Computed values

DFT (r2SCAN) predicts that Nb5FeRu10B4 (P4/m) has a shortest Ru–B distance of 2.14 Å, a shortest Fe–Ru distance of 2.57 Å, a shortest Nb–Ru distance of 2.62 Å and a shortest Nb–B distance of 2.64 Å.
r2SCAN+rVV10 gives NaTlBaCl6 (P312) a magnitude of CQ(Cl) of 26.0 MHz and a position of the highest-frequency peak in the chlorine NQR spectrum of 13.2 MHz.
r2SCAN+U gives MnPd2F8 (C2/c) an elastic constant C46 of 0.2 GPa.
r2SCAN+U gives K3NiPd3O8 (C2/m) a Bader volume averaged over K sites of 17.3 Å^3, a Bader volume averaged over Ni sites of 9.5 Å^3, a Bader volume averaged over Pd sites of 12.0 Å^3 and a Bader volume averaged over O sites of 12.7 Å^3.
DFT (r2SCAN) predicts that SrPdSnSi2 (I4mm) has an avg. Bader charge (Sr) of 1.40 e, an avg. Bader charge (Pd) of -1.04 e, an avg. Bader charge (Sn) of -0.21 e and an avg. Bader charge (Si) of -0.07 e.
DFT (r2SCAN) gives Mg2Ir5GaB2 (P4/mbm) a Fermi-level density of states g(EF) in the presence of SOC of 0.22 per eV per atom.
DFT (r2SCAN) predicts that CaHfZn2 (P4/mmm) has a CIE 1976 lightness of 78, a color coordinate a* of -3, a CIELAB b* of 2 and a C* of 3.
r2SCAN+U shifted to the HSE06 gap predicts that Sr2ErMoO6 (P21/c) (remark: 4f levels left out) has a calculated excess of the optical onset over the energy gap of 0.56 eV, a threshold energy for direct absorption of 10 per micrometer of 1.88 eV, an α_dir(589 nm) of 8.2 per μm and a theoretical maximum power conversion efficiency of a 0.5 μm thick solar cell from direct absorption of 11.7 %.
DFT (r2SCAN) predicts that In15Bi (P-6m2) has an imaginary part of the interband dielectric function at 3 eV of 4.1 and an imaginary part of the interband dielectric function at 5 eV of 1.1.
hybrid DFT (HSE06) predicts that Ba5Cu2S6 (Pbam) has a calculated E_gap of 1.96 eV.
DFT (r2SCAN) gives ScBeB4 (Pbam) a dNN(B–B) of 1.67 Å, a shortest Be–B distance of 2.14 Å and a shortest Sc–B distance of 2.47 Å.
hybrid DFT (HSE06) gives LaZnB5O10 (P21/c) a calculated E_gap of 7.18 eV.
GW (G0W0 from HSE06) predicts that CdIn2SnAs4 (I-42m) has a calculated smallest direct gap of 0.38 eV, a VBM quasiparticle weight Z of 0.74 and a Z_CBM of 0.76.
DFT (r2SCAN) gives Ti2Rh5Ir (Pbam) a Fermi-level density of states g(EF) in the presence of SOC of 0.76 per eV per atom and a cohesive energy with SOC of 5.94 eV/atom.
DFT (r2SCAN) gives Mg3Cu4Ga4 (Immm) a per-atom electron population of the occupied Cu(3d) states of 9.8, a Cu 3d-band center vs. EF (occupied states) of -3.56 eV, a per-atom electron population of the occupied Ga(4s) states of 1.3, a Ga 4s-band center vs. EF (occupied states) of -6.54 eV, a per-atom electron population of the occupied Ga(4p) states of 2.8 and a Ga 4p-band center vs. EF (occupied states) of -3.50 eV.
DFT (r2SCAN) gives Y4Rh2Zn5 (P2/m) an imaginary part of the interband dielectric function at 3 eV of 8.7 and an imaginary part of the interband dielectric function at 5 eV of 6.3.